Relaxed structures from a DFT study of B on N's site next to O on N's site in BN (P63/mmc); at the measured lattice

They can include metastable forms, forms that only their symmetry keeps from distorting, and reference structures, such as a clean host or a free molecule. Many lattices were held, and may come from another functional. Learned potentials proposed many of the starting structures, and made any amorphous part.

A supercell with the defect (85 B, 82 N and 1 O atoms, charge +1), relaxed in r2SCAN:
168
Lattice="-8.764 6.5056 -6.661 -8.764 6.5056 6.661 8.764 6.5056 -6.661" pbc="T T T"
B -1.245 13.771 -12.12
B -1.295 12.195 -11.92
O 0.022 11.523 -11.747
N -2.506 10.144 -8.357
N -0.001 10.145 -8.366
B -2.506 11.59 -8.365
B -0.002 11.59 -8.363
N -3.757 12.313 -8.363
N -1.253 12.313 -8.384
B -3.756 13.759 -8.359
B -1.253 13.761 -8.37
N -2.505 14.481 -8.365
B -6.261 9.423 -8.334
B -3.759 9.421 -8.34
B -1.254 9.42 -8.348
B 1.251 9.42 -8.344
B 3.755 9.421 -8.338
N -5.01 10.145 -8.34
N 2.503 10.144 -8.348
B -5.01 11.59 -8.346
N -6.261 12.314 -8.338
B -6.26 13.758 -8.336
N -5.008 14.482 -8.344
B -5.007 15.926 -8.339
N -6.261 16.65 -8.322
B -8.652 8.062 -5.211
B 6.14 8.054 -5.225
N 6.252 5.035 -5.063
B -7.464 5.843 -5.061
B 4.988 5.829 -5.058
N -7.458 7.27 -5.051
N 4.944 7.28 -5.068
N -8.721 9.477 -5.066
B -10.02 10.16 -5.063
N -6.267 5.094 -5.014
N -3.755 5.102 -4.998
N -1.255 5.103 -5
N 1.245 5.103 -4.995
N 3.752 5.1 -5.005
B -4.992 5.828 -4.996
B -2.5 5.828 -4.996
B -0.006 5.828 -4.996
B 2.49 5.828 -4.994
N -4.981 7.267 -4.979
N -2.497 7.271 -4.991
N -0.011 7.272 -4.992
N 2.471 7.271 -4.982
B -6.207 8.002 -4.987
B -3.735 7.998 -4.983
B -1.253 7.998 -4.994
B 1.23 7.999 -4.986
B 3.703 8.004 -4.999
N -6.237 9.443 -4.98
N -3.745 9.441 -4.985
N -1.254 9.443 -4.995
N 1.237 9.444 -4.987
N 3.729 9.449 -4.99
B -7.479 10.19 -4.992
B -4.989 10.168 -4.982
B -2.499 10.169 -4.994
B -0.008 10.169 -4.995
B 2.482 10.171 -4.985
N -10.017 11.601 -5.003
N -7.493 11.623 -4.976
N -4.997 11.611 -4.986
N -2.502 11.613 -5
N -0.007 11.613 -4.999
B -8.759 12.318 -4.986
B -6.243 12.334 -4.981
B -3.749 12.335 -4.996
B -1.254 12.337 -5.003
N -8.76 13.763 -4.98
N -6.249 13.776 -4.987
N -3.753 13.78 -5.001
N -1.254 13.782 -5.002
B -10.016 14.466 -4.979
B -7.503 14.47 -4.983
B -4.999 14.499 -4.997
B -2.503 14.503 -5.005
N -10.012 15.922 -4.987
N -7.501 15.925 -4.991
N -5.005 15.946 -5.001
B -8.75 16.573 -5.006
B -6.247 16.654 -5.003
B -2.506 2.92 -1.675
B -0.001 2.921 -1.673
N -3.757 3.639 -1.677
N -1.253 3.639 -1.672
N 1.251 3.64 -1.673
B -6.26 5.084 -1.687
B -3.757 5.085 -1.673
B -1.253 5.086 -1.669
B 1.251 5.086 -1.672
N -7.514 5.807 -1.71
N -5.01 5.807 -1.68
N -2.505 5.808 -1.667
N -0.001 5.808 -1.665
B -7.514 7.254 -1.697
B -5.01 7.253 -1.674
B -2.506 7.253 -1.663
B -0.001 7.253 -1.663
N -8.765 7.976 -1.705
N -6.262 7.976 -1.683
N -3.758 7.976 -1.664
N -1.253 7.977 -1.656
N 1.251 7.976 -1.661
B -11.268 9.421 -1.695
B -8.765 9.422 -1.693
B -6.262 9.421 -1.675
B -3.76 9.42 -1.663
B -1.255 9.419 -1.656
B 1.253 9.42 -1.661
N -12.52 10.144 -1.682
N -10.017 10.144 -1.694
N -7.513 10.145 -1.681
N -5.01 10.144 -1.664
N -2.506 10.144 -1.654
B -15.022 11.588 -1.664
B -12.519 11.589 -1.675
B -10.017 11.59 -1.679
B -7.514 11.59 -1.673
B -5.012 11.589 -1.666
B -2.51 11.587 -1.66
B 0.002 11.588 -1.66
N -13.773 12.313 -1.664
N -11.269 12.313 -1.674
N -8.765 12.313 -1.674
N -6.261 12.313 -1.668
N -3.757 12.313 -1.663
B -13.772 13.758 -1.667
B -11.27 13.758 -1.671
B -8.765 13.758 -1.672
B -6.262 13.758 -1.67
B -3.76 13.758 -1.671
B -1.254 13.762 -1.667
N -15.025 14.481 -1.666
N -12.522 14.481 -1.67
N -10.017 14.482 -1.677
N -7.513 14.482 -1.676
N -5.009 14.481 -1.674
N -2.506 14.483 -1.672
N -0.001 10.145 -1.642
N -1.253 12.312 -1.641
N -2.549 2.971 1.58
B -3.792 3.684 1.657
N -6.276 5.108 1.675
N -3.776 5.119 1.681
B -7.523 5.832 1.666
B -5.028 5.831 1.681
B -2.512 5.816 1.674
N -7.52 7.276 1.664
N -5.022 7.27 1.68
N -2.507 7.26 1.684
B -8.768 8 1.659
B -6.271 7.997 1.671
B -3.769 7.972 1.687
N -11.268 9.442 1.655
N -8.768 9.443 1.658
N -6.267 9.442 1.67
N -3.77 9.414 1.69
B -2.527 10.104 1.672
B -12.513 10.164 1.657
B -10.017 10.166 1.657
B -7.519 10.165 1.663
B -5.018 10.156 1.673
N -7.514 5.808 5.012
B -7.51 7.254 4.995
N -8.765 7.977 4.997
